Computed values

According to LAK, AgSnCl3 (R-3) (remark: doubtful: it includes the strain energy of another functional's geometry) has a ΔEf of -1.07 eV/atom.